Simulation summary

- ordered MnIn0.5Al0.5 [P4/mmm, no. 123]: MACE-MPA-0 (machine-learned potential) (remark: doubtful: the cells may differ in a second way, such as a distortion that only some of them made, so their differences needn't come from the stated change) heat of formation -0.03 eV/atom
- SrCuZnGe2 [I-4m2, no. 119]: PET-OMat-S (machine-learned potential) heat of formation -0.38 eV/atom
- CuSbSeTe [R-3m, no. 166]: rSCAN (remark: doubtful: it includes the strain energy of another functional's geometry) heat of formation -0.11 eV/atom
- Nb2Rh2AlSb [I-42d, no. 122]: MS2 (remark: doubtful: it includes the strain energy of another functional's geometry) heat of formation -0.55 eV/atom
- ordered BeS0.5Te0.5 [I-42d, no. 122]: DFT (LDA) (remark: doubtful: it includes the strain energy of another functional's geometry) heat of formation -0.72 eV/atom
- NiAlGe [F-43m, no. 216]: DFT-r2SCAN heat of formation -0.43 eV/atom
- LiRuSi2O6 [R3, no. 146]: DFT-PBEsol heat of formation -2.00 eV/atom
- TaTiWMo5 [I4mm, no. 107]: DFT-HSE06 heat of formation -0.12 eV/atom
- Ba2Ca2Zn2AsPBi2 [Cm, no. 8]: SOGGA heat of formation -0.82 eV/atom
- ScB2N3 [P63/m]: DFT-HSE06 (remark: doubtful: it includes the strain energy of another functional's geometry) heat of formation -1.09 eV/atom
- V2RhPt [P4/mmm, no. 123]: PET-OMat-S (machine-learned potential) heat of formation -0.47 eV/atom
- MgMnRh2 [R-3m, no. 166]: PET-OMat-S (machine-learned potential) heat of formation -0.32 eV/atom